Calculated properties

formula; symmetry; system; method; remark; result
C2N2Nb3Ti; P3m1; Hf(Nb) (site 5 of 6), doped with 16.7% hafnium; PBE; -; DOS within ~0.4 eV of EF 0.558 states/eV per atom
NbS2Se2W; P3m1; Se(W)×, supercell size: 24 atoms; PW91; -; DOS within ~0.4 eV of EF 0.510 states/eV per atom
Fe4GdSc; F-43m; Gd(Sc)×, supercell size: 24 atoms; PBEsol; not the ground state; "DOS within ~0.4 eV of EF 1.076 states/eV per atom; spin polarisation of the electronic states near the Fermi level -22.02 %; total magnetic moment per cell 57.7 μB; maximum site-projected spin moment 6.647 μB"
C49 zirconium disilicide; -; -; r2SCAN; -; DOS within ~0.4 eV of EF 0.239 states/eV per atom
MgNi; Pm-3m; Au(Ni), substitution level 1/16; r2SCAN+rVV10; -; DOS within ~0.4 eV of EF 0.468 states/eV per atom
NbS4Sb; P-6m2; -; vdW-DF; -; DOS within ~0.4 eV of EF 0.550 states/eV per atom
Si4Ge3C; R3m; under +3% of biaxial strain in the (111) plane; PBE; -; DOS within ~0.4 eV of EF 0.097 states/eV per atom
InPt6Sb; P4/mmm; V(In)×, supercell size: 32 atoms; PBE; -; DOS within ~0.4 eV of EF 0.529 states/eV per atom
C4Si3Ta; P3m1; N(C) (site 2 of 8), doped with 4.17% nitrogen; GFN1-xTB (tight binding); doubtful: the average over energy may be far from the value at the Fermi level itself, and can even change the other way; DOS within ~0.4 eV of EF 0.295 states/eV per atom
RuSi2; Fm-3m; -; BLYP; -; DOS within ~0.4 eV of EF 0.639 states/eV per atom
NiPdSi2; Pmn21; -; r2SCAN; -; DOS within ~0.4 eV of EF 0.270 states/eV per atom
AgAl2Co; P4/mmm; Ge(Al), ε_biaxial = -2.4%, strain plane (001) in the ordered-cell basis, Ge doping level 6.25%; PBEsol; -; "DOS within ~0.4 eV of EF 0.402 states/eV per atom; spin polarisation of the electronic states near the Fermi level 6.35 %; total magnetic moment per cell 3.894 μB; maximum site-projected spin moment 0.485 μB"
vanadium aluminum carbide MAX phase; P63/mmc; Pb(Al), substitution level 1/8; r2SCAN; -; DOS within ~0.4 eV of EF 0.567 states/eV per atom
TaPbS2; P63/mmc; neutral S vacancy, 32-atom cell; PBEsol; doubtful; DOS within ~0.4 eV of EF 0.342 states/eV per atom
ordered Ta0.5Nb0.5Co2; F-43m; -; PBE; -; "DOS within ~0.4 eV of EF 1.522 states/eV per atom; spin polarisation of the electronic states near the Fermi level -7.85 %; maximum site-projected spin moment 0.268 μB"
SrFeCO2; P4/mmm; -; PBEsol; -; "DOS within ~0.4 eV of EF 0.415 states/eV per atom; spin polarisation of the electronic states near the Fermi level -19.94 %; maximum site-projected spin moment 1.877 μB"
Nb2Si3C5; Imm2; -; r2SCAN+rVV10; -; DOS within ~0.4 eV of EF 0.472 states/eV per atom
ZrTiGe2Si2; C2; Al substituting for Si (10-fold site), 8.33% Al; PBEsol; -; DOS within ~0.4 eV of EF 0.372 states/eV per atom
Al4TaTi; Amm2; V(Ta)×, supercell size: 36 atoms; PBE; -; DOS within ~0.4 eV of EF 0.425 states/eV per atom
PdAu; R-3m; -; PBE; doubtful; DOS within ~0.4 eV of EF 0.672 states/eV per atom
AuInTe2; R3m; Si(In), doped with 14.3% silicon; PBE+D3(BJ); -; DOS within ~0.4 eV of EF 0.233 states/eV per atom
rhombohedral antimony; -; V(Sb)×, supercell size: 32 atoms; PBEsol; -; DOS within ~0.4 eV of EF 0.365 states/eV per atom
HfS2Te2W; P-6m2; V(Hf)×, supercell size: 24 atoms; rev-vdW-DF2; doubtful; DOS within ~0.4 eV of EF 0.348 states/eV per atom
NiSi2Ti; Pmmm; Zn(Ni), substitution level 1/8; PBEsol; -; DOS within ~0.4 eV of EF 0.469 states/eV per atom
Al2CuRh; P4/mmm; -; WC; -; DOS within ~0.4 eV of EF 0.314 states/eV per atom
C3GePbSi2Sn; Pm; -; PBE+D3(BJ); -; DOS within ~0.4 eV of EF 0.056 states/eV per atom
CN5Ti6; P-1; F(N) (site 1 of 3), substitution level 1/10; r2SCAN; -; DOS within ~0.4 eV of EF 0.406 states/eV per atom
Hf2NbSe8Ta; -; sheet; PBEsol; -; DOS within ~0.4 eV of EF 0.422 states/eV per atom
L12 Fe3Pt; -; O(i)×, supercell size: 32 atoms; PBEsol+U; -; "DOS within ~0.4 eV of EF 0.628 states/eV per atom; spin polarisation of the electronic states near the Fermi level -66.84 %; total magnetic moment per cell 77.53 μB; maximum site-projected spin moment 3.333 μB"
C7Ta6Zr; C2/m; P(C) (site 4 of 4), substitution level 1/21; PBE; -; DOS within ~0.4 eV of EF 0.311 states/eV per atom
ordered TaS0.5Se1.5; P3m1; -; r2SCAN+D3(BJ); doubtful; DOS within ~0.4 eV of EF 0.613 states/eV per atom
ordered Sn0.625Ge0.375; P-43m; Al(Ge), substitution level 1/12; PBE; -; DOS within ~0.4 eV of EF 0.115 states/eV per atom